Simulation summary

We ran PET-OMat-S (machine-learned potential) on SnGePb (space group No. 44) and found that its minimum optical phonon frequency ω_min at the Γ point (imaginary modes negative) is 32.68 cm-1.

We ran PET-OMAD-S (machine-learned potential) on Hf3Sn3N8 (space group P-6) and found that its minimum optical phonon frequency ω_min at the Γ point (imaginary modes negative) is -219.1 cm-1.

We ran DFT (PBEsol) on PtCuAl₂ (space group No. 10) and found that its minimum optical phonon frequency ω_min at the Γ point (imaginary modes negative) is 106.2 cm-1.

We ran MACE-MPA-0 (machine-learned potential) on a nanosheet of ordered GaSe₀.₅S₀.₅ and found that its minimum optical phonon frequency ω_min at the Γ point (imaginary modes negative) is 90.67 cm-1.

When C15 TiCo₂ is calculated with PET-OMat-S (machine-learned potential), the minimum optical phonon frequency ω_min at the Γ point (imaginary modes negative) is 52.02 cm-1.

We ran DFT (PBEsol) on zinc blende ZnS (-3.6% biaxial strain parallel to (001)) and found that its minimum optical phonon frequency ω_min at the Γ point (imaginary modes negative) is 287.6 cm-1.

We ran PET-OMat-S (machine-learned potential) on InSc₂BN₄ (space group No. 156) and found that its minimum optical phonon frequency ω_min at the Γ point (imaginary modes negative) is -306.0 cm-1.

We ran DFT (PBEsol) on TaMo2CN2 (space group P-6m2) and found that its minimum optical phonon frequency ω_min at the Γ point (imaginary modes negative) is 140.8 cm-1.

We ran SevenNet-0 (machine-learned potential) on Co2NiCu (space group P-6m2) and found that its minimum optical phonon frequency ω_min at the Γ point (imaginary modes negative) is 80.88 cm-1.

When ordered Mg₀.₂₅Zn₀.₇₅S (space group No. 156) is calculated with DFT (PBEsol), the minimum optical phonon frequency ω_min at the Γ point (imaginary modes negative) is 51.52 cm-1, the mean high-frequency relative permittivity is 5.517, the orientationally averaged refractive index in the long-wavelength limit is 2.349 and the birefringence n∥ − n⊥ relative to the optic axis is -0.019.

We ran DFT (PBE) on InBPAs (space group No. 115) and found that its minimum optical phonon frequency ω_min at the Γ point (imaginary modes negative) is 29.01 cm-1.

When Co2GaAl (space group P4/mmm) (-1% biaxial strain in the (110) plane) is calculated with DFT (PBE), the minimum optical phonon frequency ω_min at the Γ point (imaginary modes negative) is 182.9 cm-1.

When GeS (space group No. 160) is calculated with DFT (r2SCAN) (remark: doubtful: it relaxed to a cell whose proportions differ from the given one's by over 8%), the minimum optical phonon frequency ω_min at the Γ point (imaginary modes negative) is 170.5 cm-1.

When 4H-Ge (space group P63/mmc) (-2.4% biaxial strain in the (0001) plane) is calculated with DFT (PBE), the minimum optical phonon frequency ω_min at the Γ point (imaginary modes negative) is 47.82 cm-1.

When Li₅NCl₂ (space group No. 166) (uniaxially strained by +1.5% along [11̄00]) is calculated with DFT (r2SCAN), the minimum optical phonon frequency ω_min at the Γ point (imaginary modes negative) is 102.3 cm-1, the mean high-frequency relative permittivity is 3.379 and the orientationally averaged refractive index in the long-wavelength limit is 1.838.

When 1T-PtSe₂ (under uniaxial strain of -3% in the [11̄00] direction, other dimensions fixed) is calculated with optB88-vdW (remark: doubtful: it relaxed to a cell whose proportions differ from the given one's by over 8%), the minimum optical phonon frequency ω_min at the Γ point (imaginary modes negative) is 160.6 cm-1.

We ran DFT (PBEsol) on NaAuO (space group No. 67) and found that its minimum optical phonon frequency ω_min at the Γ point (imaginary modes negative) is 27.50 cm-1.

When ordered K₀.₅Rb₀.₅H (space group No. 123) is calculated with vdW-DF-C09, the minimum optical phonon frequency ω_min at the Γ point (imaginary modes negative) is 45.36 cm-1.

We ran DFT (PBE) on CsAu₃Se₂ (space group No. 164) and found that its minimum optical phonon frequency ω_min at the Γ point (imaginary modes negative) is 25.53 cm-1.

We ran MACE-MPA-0 (machine-learned potential) on CoRuAl₂ (space group No. 123) (uniaxially strained by +1.5% along [001]) and found that its minimum optical phonon frequency ω_min at the Γ point (imaginary modes negative) is 162.1 cm-1.

When W₃Mo₄ (space group No. 160) is calculated with PET-OMAD-S (machine-learned potential), the minimum optical phonon frequency ω_min at the Γ point (imaginary modes negative) is 130.2 cm-1.

When Al₂NP (space group No. 160) (uniaxially strained by +0.5% along [112̄0]) is calculated with PBE+D3, the minimum optical phonon frequency ω_min at the Γ point (imaginary modes negative) is 154.1 cm-1.

When HfWNb₂O₈ (space group No. 47) is calculated with MACE-MPA-0 (machine-learned potential) (remark: doubtful: it relaxed to a cell whose proportions differ from the given one's by over 8%), the minimum optical phonon frequency ω_min at the Γ point (imaginary modes negative) is -54.38 cm-1.

We ran DFT (PBEsol) on Cr3Si-type Mo₃Si and found that its minimum optical phonon frequency ω_min at the Γ point (imaginary modes negative) is 145.7 cm-1.